[HSE06] cubic diamond (carbon), germanium at a substitutional site neighboring sulfur at a substitutional site, charge -1, spin 1/2, about Cs symmetry, nucleus: Ge with 3 C at 1.77 to 1.78 Å and 1 S at 1.98 Å, part of the defect, 2.71 Å from the atom with the most spin (remark: the isotropic part lacks core polarization): smallest-magnitude principal value of the ⁷³Ge hyperfine tensor = -14.0 MHz, ⁷³Ge A-tensor principal component (second largest in magnitude) = -14.4 MHz, largest-magnitude principal value of the ⁷³Ge hyperfine tensor = -15.2 MHz
[r2SCAN ΔSCF on HSE06 geometries] SiO2 on (001) silicon under 1.5% in-plane biaxial compression, Si atom (bonded to 3 O at 1.61 to 1.64 Å and 1 Si at 2.39 Å; 1.2 Å from the defect's centre; 3.3 Å into the amorphous SiO2 from the interface) at an O vacancy (charge 0; 2.7 Å into the amorphous SiO2 from the interface) in a stack (remark: atoms' shifts narrowly missed their lab check; one small model of the interface; the frozen core made Si's shifts 12% too large in test molecules; includes this model's interface dipole): ΔE_B(Si 2p) referenced to the mean E_B inside the Si without the defect = 3.20 eV
[HSE06] monoclinic HfO2 in P21/c, N on O's site next to Zr on Hf's site, charge +2, spin 1/2, on the O site with 3 Hf at a mean 2.08 Å, about C1 symmetry, nucleus: O with 1 N at 1.38 Å, 2 Hf at 2.26 to 2.28 Å and 1 Zr at 2.28 Å, 1.38 Å from the atom with the most spin: ¹⁷O HFC principal value A_ii (lowest in magnitude) = 6.83 MHz, ¹⁷O HFC principal value A_ii (second largest in magnitude) = 10.6 MHz, principal component of A(¹⁷O) with the largest absolute value = -57.6 MHz, core contribution to the ¹⁷O Fermi contact term = 16.1 MHz
[binary-encounter-Bethe (BEB) theory on G0W0 levels//ωB97X-D3(BJ)] gaseous Zn(NHMe), name: (methylamido)zinc (remark: not checked against measurements): total electron-impact ionization cross section at 50 eV = 8.63 Å², total electron-impact ionization cross section at 70 eV = 9.16 Å², total electron-impact ionization cross section at 100 eV = 9.06 Å², total electron-impact ionization cross section at 200 eV = 7.62 Å², total electron-impact ionization cross section at 500 eV = 4.87 Å², total electron-impact ionization cross section at 1000 eV = 3.10 Å²
[r2SCAN+rVV10] Re-doped Mo(110)/bilayer graphene coincidence interface, most compressed Mo site substituted, 1 solute/1.12 nm², supercell of 16:22 surface cells, relative rotation 6.2°, strain in graphene -0.1% and -2.6% (remark: not checked against measurements; an idealized interface, with no sites tried inside the graphene): impurity segregation energy with respect to the substitutional position in bulk Mo (negative = attractive) = 0.33 eV
[r2SCAN] Os (osmium) in P63/mmc, C–vacancy complex, C coordinated by 5 Os: Bader charge on C = -0.75 e, V_Bader(C) = 8.4 Å3
[r2SCAN+rVV10] La/V co-doped tetragonal ZrO2 (P42/nmc) with 3.12% La and 3.12% V on the cation sites, relaxed lattice parameters and positions (zero stress), one Zr30LaVO64 SQS, no configurational averaging: average transverse effective charge Z*_T of La = 4.27 e, average transverse effective charge Z*_T of Zr = 5.46 e, average transverse effective charge Z*_T of V = 4.76 e, average transverse effective charge Z*_T of O = -2.70 e
[r2SCAN+rVV10] clean GaAs (110), reaction AsH3(g) → AsH2* + H* (dissociative adsorption; AsH2 goes to the Al atom and H to the As atom) at two bonded surface atoms (bare Al and bare As), cell cross-section 1.35 nm² parallel to the surface: d(As–Al) at the TS (bond formed) = 2.55 Å, d(H–As) at the TS (bond formed) = 1.82 Å, transition-state interatomic distance of the As–H bond broken in the reaction = 2.09 Å, lower bound on the imaginary mode frequency at the first-order saddle point = 506 1/cm